Calculated properties

| formula | space group | system | method | ΔE$_f$ [eV] |
|---|---|---|---|---|
| Au$_3$Bi$_5$Sb | #157 | neutral B interstitial defect ($\mathrm{B_{i}}$), 27-atom supercell, referenced to the pure elements | PBEsol | 1.91 |